{"formula": "Ga3Al3N4As2", "sg": "P3m1", "xc": "MACE-MPA-0 (machine-learned potential)", "G_VRH [GPa]": 49.28, "isotropic Young's modulus in the Voigt–Reuss–Hill (VRH) scheme [GPa]": 129.4, "C11 [GPa]": 173.8, "C12 [GPa]": 75.50, "C13 [GPa]": 82.96, "C33 [GPa]": 217.8}
{"formula": "TiRh2Al5", "sg": "Cm, no. 8", "xc": "SevenNet-l3i5 (machine-learned potential)", "G_VRH [GPa]": 37.71, "isotropic Young's modulus in the Voigt–Reuss–Hill (VRH) scheme [GPa]": 102.5, "ν_H": 0.360, "longitudinal wave velocity of the polycrystalline aggregate [km s⁻¹]": 5.639, "transverse wave speed c_T in a polycrystalline solid [km s⁻¹]": 2.640, "Θ_D (elastic) [K]": 359.6}
{"formula": "hydrogen chloride (HCl)", "sg": "Pnma, no. 62", "case": "at 1.5 GPa", "xc": "rev-vdW-DF2", "G_VRH [GPa]": 8.93, "isotropic Young's modulus in the Voigt–Reuss–Hill (VRH) scheme [GPa]": 22.41, "ν_H": 0.255}
{"formula": "GeAl2S4", "sg": "C2/m, no. 12", "xc": "PET-MAD-S 1.6 (machine-learned potential)", "G_VRH [GPa]": 40.99, "isotropic Young's modulus in the Voigt–Reuss–Hill (VRH) scheme [GPa]": 101.9, "ν_H": 0.242, "longitudinal wave velocity of the polycrystalline aggregate [km s⁻¹]": 6.176, "transverse wave speed c_T in a polycrystalline solid [km s⁻¹]": 3.600, "Θ_D (elastic) [K]": 444.7}
{"formula": "MgZr3Ir2NiIn2", "sg": "Amm2, no. 38", "xc": "SevenNet-0 (machine-learned potential)", "remark": "doubtful: it relaxed to a cell whose proportions differ from the given one's by over 8%", "G_VRH [GPa]": 20.96, "isotropic Young's modulus in the Voigt–Reuss–Hill (VRH) scheme [GPa]": 59.34, "ν_H": 0.415, "longitudinal wave velocity of the polycrystalline aggregate [km s⁻¹]": 3.905, "transverse wave speed c_T in a polycrystalline solid [km s⁻¹]": 1.487, "Θ_D (elastic) [K]": 188.6}
{"formula": "Pd3Se4", "sg": "Fd-3m, no. 227", "case": "on the lattice of Mn3Se4", "xc": "PET-OMat-S (machine-learned potential)", "G_VRH [GPa]": 19.81, "isotropic Young's modulus in the Voigt–Reuss–Hill (VRH) scheme [GPa]": 54.20, "C11 [GPa]": 91.06, "C12 [GPa]": 56.98, "C44 [GPa]": 21.91, "ν_H": 0.368}
{"formula": "Pd6AuCu", "sg": "P4/mmm, no. 123", "xc": "MACE-MPA-0 (machine-learned potential)", "G_VRH [GPa]": 48.47, "isotropic Young's modulus in the Voigt–Reuss–Hill (VRH) scheme [GPa]": 131.3, "C11 [GPa]": 185.7, "C12 [GPa]": 134.0, "C13 [GPa]": 133.1, "C33 [GPa]": 183.8}
{"formula": "La9Co2Sn3", "sg": "P-3m1, no. 164", "xc": "PET-OMat-S (machine-learned potential)", "G_VRH [GPa]": 20.15, "isotropic Young's modulus in the Voigt–Reuss–Hill (VRH) scheme [GPa]": 51.57, "C11 [GPa]": 67.69, "C12 [GPa]": 26.20, "C13 [GPa]": 23.07, "C33 [GPa]": 70.65}
{"formula": "CuHfNS", "sg": "R-3m, no. 166", "xc": "PET-OMat-S (machine-learned potential)", "G_VRH [GPa]": 51.17, "isotropic Young's modulus in the Voigt–Reuss–Hill (VRH) scheme [GPa]": 136.9, "C11 [GPa]": 216.1, "C12 [GPa]": 141.7, "C13 [GPa]": 87.25, "C33 [GPa]": 207.3}
{"formula": "Ti2TaAl", "sg": "P4/mmm", "xc": "EAM (force field)", "remark": "doubtful: it relaxed to a cell whose proportions differ from the given one's by over 8%", "G_VRH [GPa]": 30.99, "isotropic Young's modulus in the Voigt–Reuss–Hill (VRH) scheme [GPa]": 84.00, "C11 [GPa]": 109.3, "C12 [GPa]": 84.18, "C13 [GPa]": 93.10, "C33 [GPa]": 116.7}
{"formula": "MoPt7", "sg": "P-6m2, no. 187", "xc": "EAM (force field)", "G_VRH [GPa]": 53.80, "isotropic Young's modulus in the Voigt–Reuss–Hill (VRH) scheme [GPa]": 150.6, "C11 [GPa]": 360.4, "C12 [GPa]": 234.1, "C13 [GPa]": 183.2, "C33 [GPa]": 336.9}
{"formula": "niobium diarsenide (NbAs2)", "sg": "C2/m, no. 12", "case": "started as C2/m", "xc": "PBEsol", "G_VRH [GPa]": 97.74, "isotropic Young's modulus in the Voigt–Reuss–Hill (VRH) scheme [GPa]": 237.7, "ν_H": 0.216, "longitudinal wave velocity of the polycrystalline aggregate [km s⁻¹]": 5.961, "transverse wave speed c_T in a polycrystalline solid [km s⁻¹]": 3.588, "Θ_D (elastic) [K]": 453.3}
{"formula": "HgMg3S3Te", "sg": "R3m", "xc": "r2SCAN", "G_VRH [GPa]": 17.13, "isotropic Young's modulus in the Voigt–Reuss–Hill (VRH) scheme [GPa]": 46.33, "C11 [GPa]": 82.44, "C12 [GPa]": 39.85, "C13 [GPa]": 34.45}
{"formula": "YCrNi4", "sg": "F-43m, no. 216", "xc": "PET-OMat-S (machine-learned potential)", "G_VRH [GPa]": 56.80, "isotropic Young's modulus in the Voigt–Reuss–Hill (VRH) scheme [GPa]": 149.8, "C11 [GPa]": 203.6, "C12 [GPa]": 105.0, "C44 [GPa]": 62.45, "ν_H": 0.319}
{"formula": "TaMoW6", "sg": "Cmmm, no. 65", "xc": "r2SCAN", "G_VRH [GPa]": 146.3, "isotropic Young's modulus in the Voigt–Reuss–Hill (VRH) scheme [GPa]": 377.7, "ν_H": 0.291, "longitudinal wave velocity of the polycrystalline aggregate [km s⁻¹]": 5.275, "transverse wave speed c_T in a polycrystalline solid [km s⁻¹]": 2.866, "Θ_D (elastic) [K]": 377.1}
{"formula": "rutile (titanium(IV) oxide)", "xc": "r2SCAN", "G_VRH [GPa]": 118.8, "isotropic Young's modulus in the Voigt–Reuss–Hill (VRH) scheme [GPa]": 304.9, "ΔE relative to Pbcn [meV/atom]": 3.69, "ν_H": 0.283, "experiment": "shear modulus 112.04 GPa (rutile, single crystal, 298 K, Hill average from single-crystal constants, ultrasonic pulse), Young's modulus 284.2 GPa (density 4250 kg/m3, read from graph), Poisson's ratio 0.28 (296 K, purity 99.6%, sample density 4.01 g/cm3)"}
{"formula": "MgCd2WN4", "sg": "I-42m, no. 121", "xc": "PET-MAD-S 1.6 (machine-learned potential)", "G_VRH [GPa]": 47.59, "isotropic Young's modulus in the Voigt–Reuss–Hill (VRH) scheme [GPa]": 126.1, "C11 [GPa]": 159.8, "C12 [GPa]": 94.85, "C13 [GPa]": 100.7, "C33 [GPa]": 171.8}
{"formula": "LiIn2GaI4", "sg": "P2/m", "xc": "PET-OMat-S (machine-learned potential)", "G_VRH [GPa]": 6.93, "isotropic Young's modulus in the Voigt–Reuss–Hill (VRH) scheme [GPa]": 18.04, "ν_H": 0.301, "longitudinal wave velocity of the polycrystalline aggregate [km s⁻¹]": 2.332, "transverse wave speed c_T in a polycrystalline solid [km s⁻¹]": 1.243, "Θ_D (elastic) [K]": 123.3}
{"formula": "Ir3Ge4", "sg": "R-3m", "xc": "MACE-MPA-0 (machine-learned potential)", "G_VRH [GPa]": 40.50, "isotropic Young's modulus in the Voigt–Reuss–Hill (VRH) scheme [GPa]": 111.8, "C11 [GPa]": 168.4, "C12 [GPa]": 133.1, "C13 [GPa]": 129.5, "C33 [GPa]": 327.1}
{"formula": "VMoN2", "sg": "Pmm2, no. 25", "xc": "PET-MAD-S 1.6 (machine-learned potential)", "G_VRH [GPa]": 190.4, "isotropic Young's modulus in the Voigt–Reuss–Hill (VRH) scheme [GPa]": 468.1, "ν_H": 0.229, "longitudinal wave velocity of the polycrystalline aggregate [km s⁻¹]": 8.342, "transverse wave speed c_T in a polycrystalline solid [km s⁻¹]": 4.944, "Θ_D (elastic) [K]": 774.6}
{"formula": "MgCu4P2", "sg": "P42/mnm, no. 136", "xc": "MACE-MPA-0 (machine-learned potential)", "G_VRH [GPa]": 33.23, "isotropic Young's modulus in the Voigt–Reuss–Hill (VRH) scheme [GPa]": 90.08, "C11 [GPa]": 150.8, "C12 [GPa]": 81.08, "C13 [GPa]": 83.36, "C33 [GPa]": 138.7}
{"formula": "Zr3Bi2Sn", "sg": "Cmcm, no. 63", "xc": "PET-OMAD-S (machine-learned potential)", "G_VRH [GPa]": 51.85, "isotropic Young's modulus in the Voigt–Reuss–Hill (VRH) scheme [GPa]": 130.3, "ν_H": 0.256, "longitudinal wave velocity of the polycrystalline aggregate [km s⁻¹]": 4.125, "transverse wave speed c_T in a polycrystalline solid [km s⁻¹]": 2.361, "Θ_D (elastic) [K]": 270.4}
{"formula": "Rh5Zn4Al", "sg": "P4/mmm, no. 123", "xc": "PET-OMAD-S (machine-learned potential)", "G_VRH [GPa]": 87.39, "isotropic Young's modulus in the Voigt–Reuss–Hill (VRH) scheme [GPa]": 227.2, "C11 [GPa]": 270.6, "C12 [GPa]": 148.4, "C13 [GPa]": 150.7, "C33 [GPa]": 263.1}
{"formula": "Ga2Al4P3Sb3", "sg": "Pmm2, no. 25", "xc": "PET-MAD-S 1.6 (machine-learned potential)", "G_VRH [GPa]": 35.59, "isotropic Young's modulus in the Voigt–Reuss–Hill (VRH) scheme [GPa]": 89.78, "energy difference ΔE with respect to the P-4m2 arrangement having 22% dissimilar-atom pairs [meV/atom]": 0.098, "ν_H": 0.261, "H_V (empirical estimate) [GPa]": 5.374, "longitudinal wave velocity of the polycrystalline aggregate [km s⁻¹]": 5.266}